Computed values

| formula | space group | case | method | remark | result |
|---|---|---|---|---|---|
| wurtzite ZnO with Li on 25% of the cation sites and B on 25% of the cation sites | - | stress-free, one quasi-random Zn24Li12B12O48 cell, single domain | GGA-PBEsol | not checked against measurements | e33 0.83 C/m2; e31 -0.71 C/m2; e15 -0.34 C/m2; effective thin-film piezoelectric coefficient e31,f -1.11 C/m2 |
| extra O atom at an interstitial site near the amorphous Al2O3/amorphous InGaZn4O7 interface | - | on the a-Al2O3 side, 5.4 Å from interface 2, bonds: 1 O at charge +2, 4 Al at charge -2 | TASK | one site in one model; a metastable level in HSE06; the defect moves or rebonds away from this site; its depth differs with its charge; the same calculation in HSE06 missed its lab check | (0/-1) charge transition level above the VBM of amorphous InGaZn4O7 1.02 eV |
| Ge (Fd-3m) with Sb on 3.12% of the Ge sites (1.4×10²¹ cm⁻³) | - | periodic array of neutral dopants, at the undoped r2SCAN lattice, no spin-orbit coupling, conduction band edge taken at L | r²SCAN | not checked against measurements | dopant-induced VB edge shift (host-core reference) -0.095 eV; retained spectral weight at the valence band maximum (VBM) 99 %; proportion of the VBM wavefunction residing on Sb 4.5 %; change in CBM energy due to doping, with the host atom cores as reference -0.087 eV; CBM spectral weight 99 %; atom-projected weight of Sb at the conduction band edge EC 4.3 % |
| 2×1-reconstructed Si(100) slab with both atoms of every dimer singly H-terminated | - | C atom (in C3H8N; bonded to 3 H and N) of the adsorbed product of the step Si-H* + Hf(NEtMe)4 → Si-NEtMe* + HfH(NEtMe)3, surface coverage 0.85 nm⁻² | HSE06 ΔSCF on r2SCAN+rVV10 geometries | not checked against measurements; the product may have lower forms | ΔBE(C 1s) relative to C bonded to 3 H and 1 N in Hf(NEtMe)4(g) -0.56 eV |
| Cl2 adsorbed on Si0.5Ge0.5(100)-(2×1), with one H on each dimer atom | - | coverage 0.82 per nm², intact | rev-vdW-DF2//r2SCAN+rVV10 | not checked against measurements; one random arrangement of the alloy; at best metastable, as a reacted form is lower in r2SCAN+rVV10 | ΔE_ads (negative means binding) -0.33 eV |
| clean (100)-oriented TiN surface | - | reaction HfCp2Me2 → Hf(C5H5)Me2* + C5H5* (HfCp2Me2 = bis(cyclopentadienyl)dimethylhafnium), supercell area of 1.16 nm² | r2SCAN+rVV10 | - | smallest of the 5 scissile hafnium–carbon bond distances at the transition state 2.38 Å; longest hafnium–carbon distance in the transition state among the 5 such bonds broken in the reaction 3.46 Å; minimum possible magnitude of the transition state's imaginary frequency 56 cm-1; ZPE correction to the transition-state energy, relative to the separated reactants 0.01 eV |
| Ba:ZrO2 in the antipolar Pbca phase, 3.12 cation% Ba, with compensating V_O on 1.56% of O sites | - | film constrained in plane to the (001) net of the polar phase, biaxially strained by +1%, own lowest-energy orientation, alloy modeled by one Zr31BaO63 SQS | r2SCAN+rVV10 | - | ECN(Ba) 7.2; average bond distance of Ba to its bonded neighbors 2.632 Å; ECN(Zr) 6.7; average bond distance of Zr to its bonded neighbors 2.149 Å; ECN(O) 3.3; average bond distance of O to its bonded neighbors 2.148 Å |
| hexagonal MoP | P-6m2 | bound H–vacancy pair, with the vacancy on the Mo site,, H adjacent to 2 Mo, relative to the vacancy-free host and H2 gas, pure Mo as reservoir for the removed Mo | r²SCAN | not checked against measurements | energy of solution ΔE_sol (ZPE not included) 2.31 eV; zero-point-corrected energy of solution ΔE_sol 2.36 eV |
| InP | - | Y at the In position (YIn), charge-neutral | HSE | - | yttrium–phosphorus distance for the 4 closest phosphorus neighbors 2.68 Å; k_stretch(Y–P) for the 4 nearest P atoms 6.4 eV/Å² |
| [Mo(OH)4(H2O)2] in aqueous solution | - | distorted octahedral, triplet | ωB97M-V/SMD//B3LYP-D4 with no outer waters | - | HOMO level -8.142 eV; LUMO level (possibly a diffuse orbital) 0.595 eV; solvation free energy (continuum model) -195.0 kJ mol⁻¹; total dipole μ_tot 12.81 D |
| gaseous RuMe(CO)⁺ | - | triplet, cation of: carbonyl(methyl)ruthenium | r2SCAN-D4//ωB97X-D3(BJ) | the singlet is spin-contaminated, so the true gap is probably about twice this | ΔE_elec(singlet − triplet) 0.32 eV |
| bare amorphous HfO2 surface | - | reaction Hf(hfac)3* + Hhfac(g) → Hf(hfac)4* + H* (on O) at a top Hf atom (originally bonded to 5 O), cell area 1.19 nm² | r2SCAN+rVV10 | not checked against measurements; a state may be metastable; crowded by its periodic images; one patch of a glass that a learned potential made | reaction energy of ligand uptake -0.98 eV |
| AlN | - | Mg-B pair (MgAl–BAl), energetically preferred configuration in each charge state | r²SCAN | not checked against measurements | relaxation volume ΔV_rel of the 0 charge state 0.4 Å3; rate of change of formation energy with (001) in-plane biaxial tensile strain at charge 0 -44 meV/%; lowest slope of formation energy vs. tensile strain among defect orientations, uniaxial stress along [100], charge 0 -46 meV/%; highest slope of formation energy vs. tensile strain among defect orientations, uniaxial stress along [100], charge 0 44 meV/% |
| inward migration of boron at the Al/Ni-terminated (110) surface of NiAl | - | 1.4 B/nm², most stable surface site → most stable subsurface site within the top 2.15 Å | rev-vdW-DF2 + harmonic transition-state theory | not checked against measurements | log₁₀ k (T = 200 °C, k in s⁻¹) 4.6; log₁₀ k (T = 300 °C, k in s⁻¹) 6.1; log₁₀ k (T = 400 °C, k in s⁻¹) 7.1 |
| α-Al2O3 (0001) (hydroxylated, bridging OH: 15.3 nm⁻²) | - | C atom (in CH4AlO; bonded to 3 H and Al) of the adsorbed product of the step O-AlMe2* + H2O → O-AlMe(OH)* + CH4 (earlier: AlMe3 monomer binds at O-H and loses Me as CH4), surface coverage 0.73 nm⁻² | HSE06 ΔSCF on r2SCAN+rVV10 geometries | its lab check passed, but had no case like this; the product may have lower forms | carbon 1s ionisation energy referred to the adsorbate-free surface's vacuum level after calibration against a single measured line 287.37 eV |
| gaseous WCl3 | - | name: tungsten trichloride | ωB97M-V//ωB97X-D3(BJ) | - | W 5d weight in the excess-electron MO of the relaxed anion 65 %; Cl 3p weight in the excess-electron MO of the relaxed anion 24 %; W 6s weight in the excess-electron MO of the relaxed anion 6 %; root-mean-square (RMS) radius of the orbital occupied by the extra electron in the geometry-optimized anion 1.7 Å |